| compound | symmetry | system | theory | result |
|---|---|---|---|---|
| LiBe2AlS4 | Pc | temperature: 300, grain: 20 | r²SCAN | lattice thermal conductivity along c at 300 K by the Boltzmann equation in r2SCAN 27.29 W/(m K) |
| wurtzite Ge0.5Si0.5 | - | temperature: 300 | r²SCAN | lattice thermal conductivity along c at 300 K by the Boltzmann equation in r2SCAN 98.48 W/(m K); rise in the lattice thermal conductivity in r2SCAN at 300 K with one isotope of each element 42.0 % |
| CdAs | Pbca | temperature: 300 | r2SCAN+rVV10 | lattice thermal conductivity along c at 300 K by the Boltzmann equation in r2SCAN 1.78 W/(m K) |
| PtGeS | Pca2_1 | temperature: 300, grain: 20 | r2SCAN+rVV10 | lattice thermal conductivity along c at 300 K by the Boltzmann equation in r2SCAN 29.07 W/(m K) |
| CdAl4P4S | I-4 | temperature: 300 | r²SCAN | lattice thermal conductivity along c at 300 K by the Boltzmann equation in r2SCAN 12.08 W/(m K) |
| Sb2Te2Se | P-3m1 | temperature: 300 | r2SCAN+rVV10 | lattice thermal conductivity along c at 300 K by the Boltzmann equation in r2SCAN 0.63 W/(m K) |
| AlSi4C4N | R3m | temperature: 300 | r²SCAN | lattice thermal conductivity along c at 300 K by the Boltzmann equation in r2SCAN 189.93 W/(m K) |
| Au3TaTe4 | P-43m | temperature: 300 | r2SCAN+rVV10 | lattice thermal conductivity along c at 300 K by the Boltzmann equation in r2SCAN 1.83 W/(m K) |
| cubic ZrOS | - | temperature: 300 | r²SCAN | lattice thermal conductivity along c at 300 K by the Boltzmann equation in r2SCAN 9.24 W/(m K) |
| Be6SiO8 | I-42m | temperature: 300 | r²SCAN | lattice thermal conductivity along c at 300 K by the Boltzmann equation in r2SCAN 95.69 W/(m K) |
| MgBeO2 | I-42d | temperature: 300, grain: 20 | r2SCAN+rVV10 | lattice thermal conductivity along c at 300 K by the Boltzmann equation in r2SCAN 30.14 W/(m K) |
| Ba3Al2Sb4 | Pnnm | temperature: 300 | r²SCAN | lattice thermal conductivity along c at 300 K by the Boltzmann equation in r2SCAN 2.89 W/(m K) |